Computed values

At the ωB97M-V//r2SCAN+rVV10 level, the reaction [C2H2N3]* + HfCp(NMe2)3 → NMe2* + [C2H2N3]Hf(C5H5)(NMe2)2* (HfCp(NMe2)3 = (cyclopentadienyl)tris(dimethylamido)hafnium) at a full inhibitor layer of 1,2,4-triazole (bound by triazole + OH* → C2H2N3* + H2O; 4.2 per nm²) on amorphous HfO2 with 6.7 OH per 100 Å² of surface (1.19 nm² cell) (remark: not checked against measurements; an unconfirmed saddle; one patch of a glass that a learned potential made) shows a transition-state energy referenced to the reactants at infinite separation of 0.81 eV and an activation energy Ea referenced to the adsorbed state of 1.95 eV.
According to r2SCAN+rVV10, the reaction [C6H5N]H* + SiH2(NEt2)2 → [C6H5N]SiH2(NEt2)* + HNEt2 (SiH2(NEt2)2 = bis(diethylamino)silane) at a full inhibitor layer of aniline (bound by aniline → C6H6N* + ½ H2; 2.7 per nm²) on bare W(110) (1.48 nm² cell) (remark: not checked against measurements; an unconfirmed saddle) has a transition-state energy referenced to the reactants at infinite separation of 0.78 eV and an activation energy Ea referenced to the adsorbed state of 1.65 eV.